Relaxed structures from a DFT study of atomic H adsorbed on Al-terminated RuAl(100) precovered with 22.3 O per nm²

They can include metastable forms and reference structures, such as a clean host or a free molecule. Learned potentials proposed many of the starting structures, and made any amorphous part.

A slab (Al48O24Ru36), relaxed in rev-vdW-DF2 with the first 48 atoms held:
108
Lattice="10.7907 0 0 -4.1503 9.9606 0 0 0 25" pbc="T T F"
Al 0 0 6
Al 4.15 0.83 6
Al 8.3 1.66 6
Al 1.66 2.49 6
Al 5.81 3.32 6
Al -0.83 4.15 6
Al 3.32 4.98 6
Al 7.471 5.81 6
Al 0.83 6.64 6
Al 4.98 7.471 6
Al -1.66 8.3 6
Al 2.49 9.131 6
Ru 2.075 0.415 7.496
Ru 6.225 1.245 7.496
Ru -0.415 2.075 7.496
Ru 3.735 2.905 7.496
Ru 7.886 3.735 7.496
Ru 1.245 4.565 7.496
Ru 5.395 5.395 7.496
Ru -1.245 6.225 7.496
Ru 2.905 7.056 7.496
Ru 7.055 7.886 7.496
Ru 0.415 8.716 7.496
Ru 4.565 9.546 7.496
Al 0 0 8.993
Al 4.15 0.83 8.993
Al 8.3 1.66 8.993
Al 1.66 2.49 8.993
Al 5.81 3.32 8.993
Al -0.83 4.15 8.993
Al 3.32 4.98 8.993
Al 7.471 5.81 8.993
Al 0.83 6.64 8.993
Al 4.98 7.471 8.993
Al -1.66 8.3 8.993
Al 2.49 9.131 8.993
Ru 2.075 0.415 10.489
Ru 6.225 1.245 10.489
Ru -0.415 2.075 10.489
Ru 3.735 2.905 10.489
Ru 7.886 3.735 10.489
Ru 1.245 4.565 10.489
Ru 5.395 5.395 10.489
Ru -1.245 6.225 10.489
Ru 2.905 7.056 10.489
Ru 7.055 7.886 10.489
Ru 0.415 8.716 10.489
Ru 4.565 9.546 10.489
Al 0 0 11.924
Al 4.15 0.83 11.924
Al 8.3 1.66 11.924
Al 1.66 2.49 11.924
Al 5.81 3.32 11.924
Al -0.83 4.15 11.924
Al 3.32 4.98 11.924
Al 7.47 5.81 11.924
Al 0.83 6.64 11.924
Al 4.98 7.47 11.924
Al -1.66 8.3 11.924
Al 2.49 9.13 11.924
Ru 2.075 0.415 13.425
Ru 6.225 1.245 13.425
Ru -0.415 2.075 13.425
Ru 3.735 2.905 13.425
Ru 7.885 3.735 13.425
Ru 1.245 4.565 13.425
Ru 5.395 5.395 13.425
Ru -1.245 6.225 13.425
Ru 2.905 7.056 13.425
Ru 7.055 7.885 13.425
Ru 0.415 8.715 13.425
Ru 4.565 9.546 13.425
O 5.395 0 14.883
O 9.546 0.83 14.883
O 2.905 1.661 14.883
O 7.056 2.49 14.883
O 0.414 3.321 14.883
O 4.565 4.15 14.883
O -2.076 4.98 14.883
O 2.075 5.81 14.883
O 6.225 6.64 14.883
O -0.415 7.47 14.883
O 3.735 8.301 14.883
O -2.905 9.13 14.883
Al 0.001 -0.001 16.035
Al 4.149 0.83 16.035
Al 8.301 1.659 16.035
Al 1.659 2.491 16.035
Al 5.811 3.319 16.035
Al -0.831 4.151 16.035
Al 3.32 4.98 16.035
Al 7.469 5.811 16.035
Al 0.83 6.64 16.035
Al 4.979 7.471 16.035
Al -1.66 8.3 16.035
Al 2.489 9.131 16.035
O 7.471 0.415 16.79
O 0.831 1.244 16.791
O 4.98 2.075 16.791
O 9.132 2.904 16.791
O 2.49 3.735 16.791
O 6.641 4.565 16.791
O 0 5.395 16.791
O 4.15 6.225 16.791
O -2.49 7.055 16.791
O 1.66 7.885 16.791
O 5.811 8.715 16.791
O -0.83 9.545 16.791

A slab (Al48HO24Ru36), relaxed in rev-vdW-DF2 with the first 48 atoms held:
109
Lattice="10.7907 0 0 -4.1503 9.9606 0 0 0 25" pbc="T T F"
Al 0 0 6
Al 4.15 0.83 6
Al 8.3 1.66 6
Al 1.66 2.49 6
Al 5.81 3.32 6
Al -0.83 4.15 6
Al 3.32 4.98 6
Al 7.471 5.81 6
Al 0.83 6.64 6
Al 4.98 7.471 6
Al -1.66 8.3 6
Al 2.49 9.131 6
Ru 2.075 0.415 7.496
Ru 6.225 1.245 7.496
Ru -0.415 2.075 7.496
Ru 3.735 2.905 7.496
Ru 7.886 3.735 7.496
Ru 1.245 4.565 7.496
Ru 5.395 5.395 7.496
Ru -1.245 6.225 7.496
Ru 2.905 7.056 7.496
Ru 7.055 7.886 7.496
Ru 0.415 8.716 7.496
Ru 4.565 9.546 7.496
Al 0 0 8.993
Al 4.15 0.83 8.993
Al 8.3 1.66 8.993
Al 1.66 2.49 8.993
Al 5.81 3.32 8.993
Al -0.83 4.15 8.993
Al 3.32 4.98 8.993
Al 7.471 5.81 8.993
Al 0.83 6.64 8.993
Al 4.98 7.471 8.993
Al -1.66 8.3 8.993
Al 2.49 9.131 8.993
Ru 2.075 0.415 10.489
Ru 6.225 1.245 10.489
Ru -0.415 2.075 10.489
Ru 3.735 2.905 10.489
Ru 7.886 3.735 10.489
Ru 1.245 4.565 10.489
Ru 5.395 5.395 10.489
Ru -1.245 6.225 10.489
Ru 2.905 7.056 10.489
Ru 7.055 7.886 10.489
Ru 0.415 8.716 10.489
Ru 4.565 9.546 10.489
Al 4.148 0.835 11.924
Al 8.302 1.662 11.923
Al 1.663 2.467 11.91
Al 5.805 3.321 11.924
Al -0.833 4.146 11.931
Al 3.343 4.987 11.91
Al 7.447 5.804 11.91
Al 0.833 6.645 11.931
Al 4.986 7.47 11.924
Al -1.663 8.324 11.91
Al 2.489 9.129 11.923
Al -4.148 9.956 11.924
Ru 2.075 0.415 13.434
Ru 6.225 1.245 13.424
Ru -0.41 2.062 13.423
Ru 3.73 2.909 13.438
Ru 7.871 3.735 13.423
Ru 1.303 4.527 13.422
Ru 5.395 5.395 13.434
Ru -1.303 6.264 13.421
Ru 2.919 7.056 13.423
Ru 7.061 7.882 13.438
Ru 0.41 8.729 13.423
Ru 4.566 9.545 13.424
H 0 5.395 14.007
O 5.394 0.004 14.884
O 9.547 0.826 14.884
O 2.909 1.656 14.896
O 7.051 2.49 14.884
O 0.434 3.274 14.891
O 4.57 4.149 14.896
O 8.665 4.98 14.891
O 2.125 5.811 14.891
O 6.22 6.643 14.896
O -0.434 7.517 14.891
O 3.739 8.301 14.884
O -2.909 9.135 14.896
Al 10.786 0.003 16.047
Al 4.154 0.828 16.048
Al 8.299 1.659 16.032
Al 5.814 3.318 16.047
Al -0.837 4.141 16.004
Al 0.836 6.65 16.003
Al 4.976 7.473 16.047
Al 2.49 9.132 16.032
Al 1.667 2.479 16.062
Al 3.333 4.978 16.062
Al 7.456 5.813 16.062
Al -1.668 8.312 16.061
O 0.001 5.394 16.738
O 7.472 0.414 16.79
O 0.832 1.236 16.817
O 4.989 2.07 16.801
O 9.13 2.906 16.783
O 2.497 3.731 16.808
O 6.63 4.564 16.817
O 4.16 6.227 16.817
O -2.494 7.058 16.808
O 1.659 7.885 16.783
O 5.804 8.719 16.801
O -0.833 9.556 16.817

A slab (Al48HO24Ru36), relaxed in rev-vdW-DF2 with the first 48 atoms held:
109
Lattice="10.7907 0 0 -4.1503 9.9606 0 0 0 25" pbc="T T F"
Al 0 0 6
Al 4.15 0.83 6
Al 8.3 1.66 6
Al 1.66 2.49 6
Al 5.81 3.32 6
Al -0.83 4.15 6
Al 3.32 4.98 6
Al 7.471 5.81 6
Al 0.83 6.64 6
Al 4.98 7.471 6
Al -1.66 8.3 6
Al 2.49 9.131 6
Ru 2.075 0.415 7.496
Ru 6.225 1.245 7.496
Ru -0.415 2.075 7.496
Ru 3.735 2.905 7.496
Ru 7.886 3.735 7.496
Ru 1.245 4.565 7.496
Ru 5.395 5.395 7.496
Ru -1.245 6.225 7.496
Ru 2.905 7.056 7.496
Ru 7.055 7.886 7.496
Ru 0.415 8.716 7.496
Ru 4.565 9.546 7.496
Al 0 0 8.993
Al 4.15 0.83 8.993
Al 8.3 1.66 8.993
Al 1.66 2.49 8.993
Al 5.81 3.32 8.993
Al -0.83 4.15 8.993
Al 3.32 4.98 8.993
Al 7.471 5.81 8.993
Al 0.83 6.64 8.993
Al 4.98 7.471 8.993
Al -1.66 8.3 8.993
Al 2.49 9.131 8.993
Ru 2.075 0.415 10.489
Ru 6.225 1.245 10.489
Ru -0.415 2.075 10.489
Ru 3.735 2.905 10.489
Ru 7.886 3.735 10.489
Ru 1.245 4.565 10.489
Ru 5.395 5.395 10.489
Ru -1.245 6.225 10.489
Ru 2.905 7.056 10.489
Ru 7.055 7.886 10.489
Ru 0.415 8.716 10.489
Ru 4.565 9.546 10.489
Al 0 0 11.927
Al 4.148 0.831 11.922
Al 8.304 1.651 11.924
Al 1.667 2.485 11.926
Al 5.801 3.32 11.924
Al -0.741 4.09 11.878
Al 3.32 4.98 11.927
Al 7.38 5.87 11.877
Al 0.839 6.641 11.924
Al 4.973 7.475 11.926
Al -1.663 8.309 11.924
Al 2.492 9.129 11.922
H -2.076 4.982 12.671
Ru 2.075 0.416 13.432
Ru 6.223 1.24 13.427
Ru -0.412 2.071 13.437
Ru 3.734 2.905 13.432
Ru 1.25 4.565 13.437
Ru 5.39 5.396 13.437
Ru 2.906 7.056 13.432
Ru 7.054 7.891 13.437
Ru 0.418 8.72 13.427
Ru 4.565 9.544 13.432
Ru 7.859 3.695 13.46
Ru -1.218 6.266 13.46
O 5.395 0 14.884
O 9.544 0.827 14.895
O 2.907 1.659 14.891
O 7.044 2.472 14.894
O 0.415 3.321 14.896
O 4.564 4.147 14.895
O -2.075 4.981 14.927
O 2.077 5.813 14.895
O 6.226 6.641 14.896
O -0.402 7.489 14.894
O 3.734 8.302 14.891
O -2.903 9.133 14.895
Al 0 0 16.044
Al 4.15 0.83 16.041
Al 1.661 2.49 16.043
Al 3.321 4.98 16.044
Al 4.978 7.472 16.043
Al 2.489 9.131 16.041
Al 8.304 1.652 16.051
Al 5.803 3.32 16.051
Al -0.83 4.15 16.055
Al 7.468 5.812 16.055
Al 0.839 6.64 16.051
Al -1.663 8.308 16.052
O 7.465 0.414 16.804
O 0.833 1.244 16.8
O 4.981 2.07 16.805
O 9.131 2.9 16.805
O 2.493 3.734 16.8
O 6.637 4.563 16.805
O 0.005 5.397 16.806
O 4.149 6.227 16.8
O -2.49 7.061 16.806
O 1.66 7.891 16.805
O 5.809 8.717 16.8
O -0.824 9.547 16.805
